First-principles data

crystal; theory; remark; terrace diffusion hop rate per path at 25 °C [s⁻¹]; terrace diffusion hop rate per path at 100 °C [s⁻¹]; terrace diffusion hop rate per path at 250 °C [s⁻¹]; terrace diffusion hop rate per path at 400 °C [s⁻¹]
single Al adatom at a close-packed step on the Pt(100) surface; transition-state theory on RPBE with r2SCAN+rVV10's prefactor; the same calculation in r2SCAN+rVV10 missed its lab check on barriers; 6.2e-08; 0.00069; 28; 10000
a single Ni adatom at an A step (with a square microfacet) of Os(0001); transition-state theory on r2SCAN+rVV10; "this method missed its lab check on barriers; the program warned about an electronic state"; 380000; 9.7e+06; 3.9e+08; 3.1e+09